Computed values

| Crystal | Space group | Case | Functional | Remark | Result |
|---|---|---|---|---|---|
| BaSr2TeS2 | Cc, no. 9 | - | MACE-MPA-0 (machine-learned potential) | - | formation energy -1.96 eV/atom |
| ordered CdS0.4Se0.4Te0.2(010) slab | Cm, no. 8 | 8.6 Å film | SCAN+rVV10 | - | electron affinity 4.17 eV |
| calcium copper silicide (CaCu4Si3) | P4/mmm, no. 123 | - | HSE06 | - | density of states within about 0.4 eV of the Fermi level 0.292 states/eV per atom |
| AgF | P63/mmc | (10-10) surface, 5.3 Å film | HSE12 | doubtful: the cell's symmetry or starting geometry may have kept it from a lower structure | electron affinity 5.17 eV |
| NbSnPt2S8 | C2/m | neutral S vacancy (site 3 of 4), 24-atom cell, from the pure elements | r²SCAN+rVV10 | - | formation energy 2.43 eV |
| scandium palladium aluminum silicide (Sc3Pd2Al3Si) | P31m, no. 157 | silver substituting for palladium (Ag_Pd), 1 in 12 | HSE06 | - | density of states within about 0.4 eV of the Fermi level 0.343 states/eV per atom |
| ordered Cu2ZnSnSe0.5S1.5Te2 | Cm, no. 8 | - | PBEsol | - | volume 23.9 Å³/atom |
| VMoNbS6 | Cm | sheet, 2 layers | LDA | doubtful | work function 6.13 eV |